Calculated properties

According to PBEsol on rescaled r2SCAN geometries, one carbon atom introduced into the amorphous Ta4N5 structure (one cell, most favorable site, Ta–2.09/2.16/2.16/2.19/2.19/2.23 Å, ZPE neglected) (remark: not checked against measurements; a most stable site has a host atom moved to another place, and a lower one may have been missed; a learned potential made the glass) has an E_s at the most stable site per atom (diamond reference) of -0.81 eV.
According to CCSD(T) with measured sublimation enthalpies, the reaction 1/2 [Cu(Me-amd)]2(g) + 1/2 CH3CH2OH(g) → Cu(s) + HMe-amd(g) + 1/2 CH3CHO(g) (HMe-amd: N,N'-dimethylacetamidine, Me-amd: N,N'-dimethylacetamidinate) has a ΔH_r at 298 K of 0.19 eV.
According to PBEsol ΔSCF on r2SCAN+rVV10 geometries, an N atom (bonded to 2 C and Ta; one of 4 alike) of intact adsorbed Ta(NMe2)5 on Si(100)-(2×1) with the dangling bond of every dimer atom saturated by one F (adsorbate coverage of 0.85 per nm²) (remark: not checked against measurements; at best metastable, as a reacted form is lower) has a N 1s core-level shift vs. N bonded to 2 C and Ta in gas-phase Ta(NMe2)5, averaged over 5 such atoms of 0.89 eV.
At the PBE0-D3(BJ)/SMD//B3LYP-D4 level, the aqueous cleavage of the Si-O bond of Si(CH3)3-OH (a cluster model of a low-k organosilicate) by OH⁻ (3 additional explicit water molecules, 1 M etchant, associative mechanism) (remark: this method missed its lab check) shows a relative Gibbs energy of the pre-reactive complex (25 °C, separated reactants as zero) of 5.4 kJ mol⁻¹, a first transition-state free energy referenced to the reactants at infinite separation (silicon–oxygen bond formation, 25 °C) of 80.2 kJ mol⁻¹, a ΔG_IM relative to the sum of the isolated reactants (adduct intermediate, T = 25 °C) of 69.6 kJ mol⁻¹, a relative free energy of TS2 at 25 °C (Si-O cleavage, separated reactants taken as zero) of 82.4 kJ mol⁻¹ and a relative Gibbs energy of the post-reaction complex (25 °C, separated reactants as zero) of 6.2 kJ mol⁻¹.
According to r2SCAN on r2SCAN+rVV10 geometries, a C atom (bonded to 2 H, O and C; C-O 1.41 Å, C-C 1.51 Å; one of 2 alike) of intact adsorbed Si(OEt)4 on bare β-Si3N4(0001) (coverage 0.67 per nm²) (remark: the surface is metastable, as it has a lower form; partly dissociated, with a bond stretched by over 18%) has a ground-state partial charge on C from Bader analysis of 0.54 e, a Q_Bader of C (final state, incl. core-hole charge) of -0.54 e, a core-hole-induced increase in the adsorbate's Bader electron count (overestimates CT) of 0.17 and a highest minus lowest initial-state C 1s core-level shift (CLS) among like atoms of 0.27 eV.
At the rev-vdW-DF2 level, PF3 adsorbed on the (010) surface of NiSi with mixed Ni/Si termination (lattice parameters b < a < c) shows a ΔE_ZPE upon adsorption of 0.05 eV, an adsorbate net charge from Bader charge analysis of -0.07 e, an adsorption-induced work function shift Δφ for a surface area of 1.16 nm² per adsorbate of 0.12 eV and a top harmonic vibrational frequency of the adsorbed species of 816 cm-1.
According to r2SCAN ΔSCF, a pair made of a scandium-on-aluminum substitution and a silicon-on-aluminum substitution in wurtzite AlN (charge +1, atom: Sc with 4 N at 2.03 to 2.09 Å, part of the defect) (remark: such values missed their lab check, which had only other elements) has a ΔE_B(Sc 2p) relative to Sc_Al (q = 0) of 0.64 eV, an initial-state contribution to the Sc 2p core-level shift relative to substitutional Sc on the Al site in charge state 0 of 0.66 eV and a final-state contribution to the Sc 2p core-level shift relative to Sc on the Al site in charge state 0 of -0.02 eV.
According to DFT-HSE06, a pair made of an aluminum-on-zinc substitution and the hydrogen interstitial in zinc-blende ZnS in F-43m (most stable geometry for each charge state) (remark: the pair may not be bound; not checked against measurements) has a thermodynamic transition level ε(+2/0) relative to the valence band maximum at a hydrostatic volumetric strain of -1.5% of 1.379 eV, a thermodynamic transition level ε(+2/0) relative to the valence band maximum at a hydrostatic volumetric strain of +1.5% of 1.505 eV, an ε(+2/0) − E_VBM at +2% (001) biaxial strain, lowest-energy orientation of 1.438 eV, a (+2/0) charge transition level above the VBM at -1% strain under uniaxial stress along [110], most favorable defect orientation of 1.382 eV and a (+2/0) charge transition level above the VBM at +1% strain under uniaxial stress along [110], most favorable defect orientation of 1.441 eV.
At the DFT-PBEsol level, the band of the umbrella of SiH3 bonded to O (mixed with the antisymmetric deformation of SiH3 bonded to O; one mode per cell) at the reacting site before the step O-H* + O-SiH3* → (O)2SiH2* + H2 (earlier: SiH3(NiPr2) binds at O-H and loses NiPr2 as HNiPr2) on amorphous InGaZnO4 with 6.9 OH per nm² (1.2 nm² cell) (remark: not checked against measurements; one small patch, and a learned potential made the glass; rough, from few k-points) shows an in-plane infrared intensity I_x + I_y per cell of 89 km/mol.
According to DFT-r2SCAN, BP (space group F-43m) doped with C to 1.3×10²¹ cm⁻³ (3.12% substitution of B) (periodic charge-neutral doping, pristine r2SCAN lattice constants, SOC not included) (remark: not checked against measurements) has a Bloch character of the unfolded band at the Fermi energy of 64 %, a C-projected weight of the band at E_F of 7.4 % and a contribution of the replaced host atom to the band at the Fermi surface before doping of 1.2 %.
At the DFT-r2SCAN level, interstitial H in amorphous In2O3 (in cells of 150 atoms) (150-atom supercell, sample 3) (remark: a learned potential made the glass; not checked against measurements) shows an average relative energy across all O sites, with the most stable configuration found as zero, charge +1 of 0.82 eV and an energy standard deviation across all O sites, charge +1 of 0.35 eV.
At the r2SCAN on r2SCAN+rVV10 geometries level, the reaction La-O + H2 → La-H + H-O of one molecule with one La-O bond in amorphous La2O3 (at one 2.39 Å bond picked for a low transition state and for a low product, with the attacked La bonded to 6 O, and the leaving O to 3 La at angles of 105° and 106° to the bond) (remark: the same calculation in r2SCAN+rVV10 missed its lab check on reaction energies; a learned potential made the glass; other bonds change too; the search is unsure in glasses with a metal; the attacked bond doesn't fully break) shows a Δ_rE relative to the infinitely separated molecule and glass, negative if exoergic of -0.70 eV.